Computed values

| formula | space group | system | theory | remark | N↑ − N↓ in the atom's Voronoi cell [electrons] |
|---|---|---|---|---|---|
| α-quartz SiO2 | P3221 | interstitial Si, charge +1, spin 1/2, about C1 symmetry, nucleus: Si with 2 O at 1.61 to 1.85 Å and 1 Si at 2.30 Å, part of the defect and with the most spin | PBEsol on HSE06 geometries | the state is in doubt | 0.546 |